With HSE06, we obtain for Cu₂HgSiS₂TeSe in P1, no. 1 (biaxially strained by -3% in the (001) plane) a largest Te–ligand distance in the first coordination shell of 2.717 angstrom and an out-of-plane strain ε⊥ for the (001) orientation of 3.632 %.

Calculations on hexagonal Sb₂Te in P3̄m1, no. 164 (shear strain of +1.5% between the [112̄0] and [11̄00] directions) with rVV10 yield a near-Fermi-level density of states (DOS, window half-width ≈ 0.2 eV) of 0.066 states/eV per atom, a strain energy per atom of 0.641 meV/atom and a stress in shear of 0.384 GPa.

With PET-OMat-S (machine-learned potential), we obtain for TiMo₄Ru in C2/m, no. 12 an isotropic shear modulus μ (Hill approximation) of 85.34 GPa, a Young's modulus (Voigt–Reuss–Hill average) of 227.1 GPa, a Voigt-Reuss-Hill Poisson ratio ν_VRH of 0.330, an aggregate compressional wave velocity VP of 5.949 km s⁻¹, a vt (polycrystal) of 2.994 km s⁻¹ and a Debye temperature ΘD from the average sound velocity of 401.0 K.

With HSE06, we obtain for InGa₅AsSb₅ in P3m1, no. 156 (remark: doubtful: it includes the strain energy of another functional's geometry) a formation energy from the elements of -0.27 eV per atom.

Calculations on Mg4Pt3Al in P4/mmm with PET-OMat-S (machine-learned potential) yield an elastic stiffness coefficient c44 of 65.91 GPa, a Voigt-Reuss-Hill Poisson ratio ν_VRH of 0.295, an aggregate compressional wave velocity VP of 4.355 km s⁻¹, a vt (polycrystal) of 2.347 km s⁻¹ and a Debye temperature ΘD from the average sound velocity of 306.4 K.

With MACE-MPA-0 (machine-learned potential), we obtain for Zn₂SnMg₂Se₅ in I4mm, no. 107 a formation energy from the elements of -0.72 eV per atom.

With PBEsol, we obtain for Al₄B₃P₃As₄ in R3m, no. 160 an effective mass of electrons of 0.32 mₑ.

With r2SCAN, we obtain for AgCu₈ in P3̄1m, no. 162 a volume of 12.2 A^3/atom.